We ran LAK + Boltzmann transport on Mo-terminated A15 Mo3Si(100) with a flat, clean surface (primitive surface cell) (remark: the same calculation in r2SCAN missed its lab check on pure metals) and found that its diffuse scattering fraction 1 - p (0 for specular scattering) is 0.097, its ⟨Δρ·d⟩ per surface, average over current directions, thick film is 1.94 μΩ cm nm, its single-surface contribution to Δρ·d in a thick film with current along the better-conducting of two orthogonal in-plane axes is 1.79 μΩ cm nm, its single-surface Δρ × thickness of a thick film, current along the less conductive of two orthogonal surface axes is 2.10 μΩ cm nm, its diffuse fraction (1 − p) for the unrelaxed atomic positions, 0 for mirror-like reflection is 0.117 and its (ρ − ρ_bulk)·d per surface of a thick film in the fully diffuse limit is 20.15 μΩ cm nm.
We ran a collision-limit estimate on ωB97M-V//PBE0-D3(BJ) on the gas-phase reaction MoCl5(NCO) → MoCl5 + NCO (remark: not checked against measurements; unsure, as CCSD(T) disagrees) and found that its upper bound on log10(k∞/s⁻¹) at 200 °C is 5.5, its upper bound on log10(k∞/s⁻¹) at 300 °C is 7.9 and its upper bound on log10(k∞/s⁻¹) at 400 °C is 9.5.
When gaseous Sb(vinyl)⁺ (doublet, cation of: vinylantimony) is calculated with ωB97X-D3(BJ), the stockholder (Hirshfeld) charge on Sb is 0.81 e, the Hirshfeld charge on the vinyl group is 0.19 e, the unpaired spin population on antimony from Hirshfeld analysis is 0.94 and the sum of Hirshfeld atomic spin populations over the vinyl ligand is 0.06.
We ran rev-vdW-DF2 on CoCl(ads) → Co(ads) + Cl(ads) on mixed Al/Co-terminated CoAl(110) (remark: the program warned about an electronic state) and found that its cobalt-chlorine distance in the activated complex (bond being broken) is 2.59 Å, its magnitude of the imaginary frequency at the transition state in the rigid-slab approximation is 76 cm⁻¹, its net adsorbate charge at the transition state from Bader analysis is -1.01 e and its zero-point energy correction to the forward activation energy is -0.01 eV.
When the reaction SiClI2* → SiI2* + Cl* on Si-terminated TiSi(210) (axes b < c < a) is calculated with RPBE//rev-vdW-DF2 (remark: not checked against measurements; a bond is so stretched that an adsorbate may be little more than its pieces), the surface reaction energy ΔE, each adsorbate in its own cell is -0.06 eV.
We ran HSE06 hybrid DFT on a Zn interstitial defect (Zn_i) in α-germanium (neutral) (remark: from a small supercell, whose images affect the defect strongly) and found that its interatomic separation r(Zn-Ge) for the 4 Ge atoms closest to Zn is 2.57 Å, its force constant k of the Zn–Ge stretch (4 nearest Ge atoms) is 3.4 eV/Å², its Zn–Ge distance (5th to 10th nearest Ge atoms) is 2.87 Å and its radial spring constant between zinc and the 5th to 10th closest germanium atoms is 1.5 eV/Å².
When a Zn atom (neighbours O at 1.97, 1.99 and 1.99 Å; H at 1.63 Å; nearest metal Zn at 2.84 Å; 1.63 Å from the defect) at interstitial H (charge -1; as H on metal; nearest metals Zn at 1.6 Å, Zn at 1.7 Å, Ga at 3.1 Å, In at 3.3 Å and In at 3.3 Å) in amorphous In-Ga-Zn-O (In:Ga:Zn = 3:1:2) is calculated with r2SCAN meta-GGA (remark: such values missed their lab check; a learned potential made the glass; usually not the lowest form at this charge; the sign means little, as η is near 1), the ⁶⁷Zn NQCC (C_Q) is 13.0 MHz and the asymmetry ηQ of the quadrupole coupling tensor is 0.92.
We ran r²SCAN+rVV10 on Si0.5Ge0.5(100)-(2×1) with one Cl on each dimer atom, after exchanging 4.9 Cl per nm² for F (1.23 nm² cell) (remark: a rebuilt layer, which a real surface needn't reach; one random arrangement of the alloy) and found that its initial mean Bader charge on lifted surface Si with 3 bonds to added F is 1.05 e, its final mean Bader charge on lifted surface Si with 3 bonds to added F is 2.68 e, its initial mean length of the Si–Ge back bonds that survive modification, for surface Si that ends up lifted and bonded to 3 added F is 2.461 Å and its mean d(Si–Ge) of intact back bonds after modification (lifted surface Si bearing 3 added F) is 2.354 Å.
When the O + Ag system (two neutral atoms in free space) (lowest electronic state found, relative to the separate atoms) is calculated with scalar-relativistic r²SCAN (remark: not checked against measurements), the V(r = 0.2 Å) is 7130.4 eV, the V(r = 0.25 Å) is 4423.6 eV, the V(r = 0.3 Å) is 2883.1 eV, the V(r = 0.35 Å) is 1973.3 eV, the V(r = 0.4 Å) is 1409.1 eV and the V(r = 0.45 Å) is 1032.4 eV.
When cleavage along the (100) plane of cubic Ag (elemental silver) in Fm-3m (cut between atomic planes 2.05 Å apart) is calculated with r²SCAN+rVV10 on r²SCAN geometries (remark: not checked against measurements), the relaxed work of separation W_sep in the 1×1 surface cell (both surfaces combined) is 2.55 J/m^2, the unrelaxed work of separation (both surfaces combined) is 2.57 J/m^2 and the critical stress σc for rigid cleavage, estimated at the r²SCAN peak-stress opening is 14.3 GPa.
When CF3C(O)2CHC(O)CF2O(ads) → CF2C(O)CHC(CF3)(O)O(ads) + O(ads) on the Cu(111) surface is calculated with rev-vdW-DF2, the carbon-oxygen distance in the activated complex (bond being broken) is 2.44 Å, the magnitude of the imaginary frequency at the transition state in the rigid-slab approximation is 95 cm⁻¹, the net adsorbate charge at the transition state from Bader analysis is -2.45 e and the zero-point energy correction to the forward activation energy is -0.06 eV.
We ran PBE0-D3(BJ)//ωB97X-D3(BJ) on the gas-phase dissociative electron attachment e⁻ + InMe(nBu) → In(nBu) + CH3⁻ (remark: not checked against measurements) and found that its thermochemical threshold at 0 K is 1.24 eV.
When O atom loss from gaseous CrOCl to form CrCl is calculated with ωB97M-V//ωB97X-D3(BJ) (remark: not checked against measurements; unsure, as CCSD(T) disagrees), the energy required to break the bond at T = 0 K is 4.64 eV.
When the surface reaction Al(C2H5)2Cl(a) → Al(C2H5)Cl(a) + C2H5(a) over Al-terminated TiAl(110) (γ phase) is calculated with RPBE//rev-vdW-DF2, the Ea from the adsorbed reactant is 0.09 eV and the transition-state energy referenced to the vapor-phase reactant is -0.36 eV.
When a pair made of a Si substitutional on Ga and an Al substitutional on Ga (SiGa–AlGa) in monoclinic gallium(III) oxide (charge +1, on the Ga site with 6 O at 1.94 to 2.07 Å and the Ga site with 4 O at 1.84 to 1.87 Å, atom: Al with 6 O at 1.87 to 2.00 Å, part of the defect) is calculated with HSE06 ΔSCF on r²SCAN geometries (remark: such values missed their lab check, which had only other elements), the Al 2p core-level binding energy shift relative to substitutional Al on the Ga site in charge state 0 is 0.39 eV.
When a native Al interstitial (Al_i) in cubic PtAl2 (platinum dialuminide) in Fm-3m is calculated with RPBE (remark: the same calculation in r2SCAN missed its lab check on diffusion in compounds), the migration energy is 1.17 eV and the activation enthalpy of diffusion, ΔHf + ΔHm, at stoichiometry and 300 °C is 1.74 eV.
When an In atom (with a share of the trapped electrons; neighbours O at 2.14, 2.28, 2.29, 2.37 and 2.50 Å; nearest metal Zn at 2.75 Å; 2.65 Å from the defect) at interstitial H (charge -1; as a hydroxyl; nearest metals Zn at 2.4 Å, Ga at 2.4 Å, Ga at 2.5 Å, In at 2.7 Å and Zn at 2.7 Å) in a-InGaZnO4 (cooling rate 270 K/ps) is calculated with HSE06 ΔSCF on r²SCAN geometries (remark: not checked against measurements; a learned potential made the glass; the structure isn't a minimum in HSE06; it may ionize in a larger cell; metals trap two of the electrons, and in HSE06 such forms are almost never as stable as charge +1; without the cell's charged background, about 0.2 eV higher per unit of positive charge), the ΔBE(In 3d) relative to the In mean in the defect-free film is -1.08 eV.
When V_O-mediated S_O diffusion in α-aluminum oxide in R-3c (path: the lowest for long-range travel, charge +2) is calculated with HSE06 hybrid DFT (remark: a rival form or path lies close; not checked against measurements), the migration volume (positive if pressure raises the barrier) is 4.1 Å³, the dE_m/dε for in-plane biaxial strain, (001) plane (ε > 0 in tension) is -198 meV/%, the minimum strain derivative of the migration barrier over orientations, uniaxial stress along [100] (tensile strain positive) is -105 meV/% and the largest (most positive) strain coefficient of the migration energy among orientations, under uniaxial tension along [100] is -33 meV/%.
We ran r²SCAN-D4//ωB97X-D3(BJ) on the gas-phase dissociative ionization e⁻ + NiBr(NH2) → Ni(NH2) + Br⁺ + 2 e⁻ (remark: not checked against measurements) and found that its thermochemical threshold at 0 K is 15.71 eV.
We ran HSE06 hybrid DFT on a Li substitutional on In (LiIn) in c-indium(III) oxide (on the In site with 6 O neighbours at a mean 2.19 Å, net spin 1 μB at charge -1 and 0 μB at charge -2) (remark: one charge is never the lowest (negative U)) and found that its mass-weighted atomic displacement between the relaxed -1 and -2 charge states is 3.08 amu^½ Å and its largest single-atom relaxation between charge states -1 and -2 is 0.18 Å.
When cyclo[C(CH2CH3)CH2CH2CH2CH2] on Ru/Si-terminated RuSi(110) in the CsCl structure type is calculated with rev-vdW-DF2, the q_Bader(ads) is -0.56 e, the adsorption-induced work function shift Δφ for a surface area of 0.97 nm² per adsorbate is -0.82 eV and the highest adsorbate normal-mode frequency (harmonic approximation) is 3011 cm⁻¹.
We ran r²SCAN+rVV10 on yttrium-doped wurtzite Ga0.75Sc0.25N (4.17% of cation sites) (stress-free, one quasi-random Ga34Sc12Y2N48 cell, single domain) and found that its clamped-ion piezoelectric constant e33 is -0.86 C m⁻², its internal-strain part of the piezoelectric stress constant e33 is 2.57 C m⁻² and its clamped-ion elastic constant C33 is 367 GPa.
We ran r2SCAN meta-GGA on Zn migration by the vacancy mechanism in alpha-Ti in P63/mmc (path: the lowest for long-range travel within one plane, on Ti's site, paired with a vacancy of Ti) and found that its migration energy is 0.91 eV.
We ran a collision-limit estimate on CCSD(T)//PBE0-D3(BJ) on the gas-phase reaction TeMeF → TeMe + F (remark: not checked against measurements; spin-orbit coupling is treated only roughly) and found that its upper bound on log10(k∞/s⁻¹) at 200 °C is -21.5, its upper bound on log10(k∞/s⁻¹) at 300 °C is -14.9 and its upper bound on log10(k∞/s⁻¹) at 400 °C is -10.3.